{"formula": "Ni2AuSn4", "sg": "R-3m", "xc": "r2SCAN meta-GGA", "resistivity times mean free path along worst axis [×10⁻¹⁶ Ω m²]": 24.5}
{"formula": "Li2LaLuPd2Sn2", "sg": "P-4m2", "xc": "HSE06 hybrid DFT", "calculated least direct gap [eV]": 0.42, "calculated band gap with spin-orbit coupling [eV]": 0.06, "calculated least direct gap with spin-orbit coupling [eV]": 0.40}
{"formula": "Sr6Sn2NF", "sg": "Fm-3m", "xc": "r2SCAN+rVV10", "mean Bader basin volume (Sr) [Å³]": 21.0, "mean Bader basin volume (Sn) [Å³]": 59.9, "mean Bader basin volume (N) [Å³]": 18.8, "mean Bader basin volume (F) [Å³]": 15.1}
{"formula": "IrPdZnGa", "sg": "P4mm", "xc": "r2SCAN meta-GGA", "remark": "metallic, and in good metals electrons carry most of the heat", "bulk over shear modulus": 3.06, "longitudinal sound speed [km/s]": 4.68, "transverse sound speed [km/s]": 2.23, "mean sound speed [km/s]": 2.51, "Debye temperature [K]": 311, "minimum lattice thermal conductivity [W/(m K)]": 0.88}
{"formula": "Cs2ThBr4F2", "sg": "C2/m", "xc": "r2SCAN+rVV10", "mean Bader basin volume (Cs) [Å³]": 38.4, "mean Bader basin volume (Th) [Å³]": 20.4, "mean Bader basin volume (Br) [Å³]": 40.8, "mean Bader basin volume (F) [Å³]": 19.6}
{"formula": "Sc2CoCuGa4", "sg": "Amm2", "xc": "r2SCAN meta-GGA", "plasma frequency [eV]": 3.64, "rms Fermi velocity [×10⁵ m/s]": 4.51, "resistivity times mean free path [×10⁻¹⁶ Ω m²]": 17.4, "lowest plasma frequency [eV]": 2.64, "highest plasma frequency [eV]": 4.55, "resistivity times mean free path along best axis [×10⁻¹⁶ Ω m²]": 11.2}
{"formula": "Tl3ErBi2S6", "sg": "C2/m", "xc": "r2SCAN+rVV10", "electron density of states mass [m_e]": 0.49, "effective density of conduction states at 300 K [per cm³]": 8.5e+18, "distance to the next conduction band [eV]": 0.96, "hole mass [m_e]": 0.80, "hole density of states mass [m_e]": 0.86, "effective density of valence states at 300 K [per cm³]": 2e+19}
{"formula": "Rb2Cu2Cl5", "sg": "Ima2", "xc": "r2SCAN+U+rVV10", "states at the Fermi level [per eV per atom]": 0.26}